Calculated properties

formula, case, theory, remark, ΔEf [eV]
ordered Sb2S1.5Te1.5, "neutral sulfur-on-antimony antisite (S_Sb) (next to 2 S and 4 Te) in a sheet, 20-atom simulation cell, with respect to the elemental phases", PBE+D3, doubtful: it includes the strain energy of another functional's geometry, 1.1